Q: What does DFT-r2SCAN give for Mg5Pt3 [I4/mcm]?
A: The calculated E_gap is 0.00 eV.